NaHg2O2Cl (P6222)
functional: r²SCAN
energy above the ground-state hull: 0.0 meV atom⁻¹
cohesive energy: 2.47 eV/atom
mass density: 6.87 g/cc
energy of formation including the spin-orbit interaction: -0.975 eV/atom

MgCuAs (Pnma)
functional: r²SCAN
a-axis electron effective mass: 0.23 m₀
electron mass parallel to the b-axis: 0.24 m₀
electron mass parallel to the c-axis: 0.28 m₀

LaMgGa2 (Pnma)
functional: r²SCAN
avg. Im ε_inter for λ from 800 to 2500 nm: 25

sodium ferrate (Cmcm)
functional: HSE
computed electronic band gap: 3.16 eV